DFT results

With rev-vdW-DF2//r²SCAN+rVV10, we obtain for the reaction Al(CH3COO)* + 2 F* → Al vacancy + AlF2(CH3COO)(g) at a top Al atom (originally bonded to 6 F) on α-AlF3(01-12) at its sixfold site (1.92 nm² cell) (remark: not checked against measurements) an E_des of the etch product of 5.53 eV.

Calculations on the reaction Zr(Me2amd)3* + F* → Zr vacancy + ZrF(Me2amd)3(g) (Me2amd = N,N'-dimethylacetamidinate) at a top Zr atom (originally bonded to 6 F; already out on the surface, 6.4 Å from its lattice site) on fluorinated (-111)-oriented slab of monoclinic ZrO2 with 18.0 × 10¹⁴ fluorine atoms per cm² (after surface restructuring, in a cell of 1.33 nm²) with ωB97M-V//r²SCAN+rVV10 (remark: not checked against measurements; the surface has many rebuilt forms, and lower ones may exist; the surface is metastable, as it has a lower form) yield an E_des of the etch product of 4.24 eV.

With HSE06-D3(BJ)//r²SCAN+rVV10, we obtain for the reaction La(SCH3)3* → La vacancy + La(SCH3)3(g) at a top La atom (originally bonded to 9 F) on (0001) LaF3 surface (1.33 nm² surface cell) (remark: not checked against measurements) an E_des of the etch product of 6.93 eV.